Sn3Ge2SiN8 (R3m), at 6 GPa; DFT-LDA; calculated E_gap 0.92 eV
AgNi4W (No. 216); SevenNet-0 (machine-learned potential); polycrystalline P-wave velocity 4.979 km s⁻¹; shear sound speed (polycrystalline) 2.175 km s⁻¹; θD from elastic constants 314.4 K